First-principles data

Task: estimate the r2SCAN result for Ba₂AlGe (#11).
Answer: volume dependence of the magnetic moment, ∂ln m/∂ln V -0.59 and bulk modulus (K) 27.6 GPa

Q: What does r2SCAN+rVV10 give for GdCBr (#12)?
A: The volume dependence of the magnetic moment, ∂ln m/∂ln V is 0.02 and the bulk modulus (K) is 30.7 GPa.

Q: What does r2SCAN give for CrNi₂Ir (#123)?
A: The volume dependence of the magnetic moment, ∂ln m/∂ln V is 2.79 and the bulk modulus (K) is 223 GPa.

Task: estimate the r2SCAN result for Zr₈Co₂Ni (#12).
Answer: volume dependence of the magnetic moment, ∂ln m/∂ln V 5.04 and bulk modulus (K) 109 GPa

Task: estimate the r2SCAN result for GdPd2In (Fm-3m).
Answer: volume dependence of the magnetic moment, ∂ln m/∂ln V 0.02 and bulk modulus (K) 110 GPa

Q: What does r2SCAN+U give for MnV₂O₆ (#12)?
A: The volume dependence of the magnetic moment, ∂ln m/∂ln V is 0.01 and the bulk modulus (K) is 20.0 GPa.

Q: What does r2SCAN give for BaSrCa (#42)?
A: The volume dependence of the magnetic moment, ∂ln m/∂ln V is 0.09 and the bulk modulus (K) is 11.5 GPa.

Q: What does r2SCAN give for MnPd₉In₂ (#123)?
A: The volume dependence of the magnetic moment, ∂ln m/∂ln V is 0.31 and the bulk modulus (K) is 161 GPa.

Task: estimate the r2SCAN result for TiVC2 (P63/mmc).
Answer: volume dependence of the magnetic moment, ∂ln m/∂ln V 3.61 and bulk modulus (K) 281 GPa

Task: estimate the r2SCAN result for Nb₂Co₃Ir₃ (#6).
Answer: volume dependence of the magnetic moment, ∂ln m/∂ln V 2.61 and bulk modulus (K) 245 GPa

Task: estimate the r2SCAN result for La4NiIn (P21/m).
Answer: volume dependence of the magnetic moment, ∂ln m/∂ln V 5.25 and bulk modulus (K) 32.1 GPa

Task: estimate the r2SCAN result for Sc₃CoAu₂ (#123).
Answer: volume dependence of the magnetic moment, ∂ln m/∂ln V 1.45 and bulk modulus (K) 110 GPa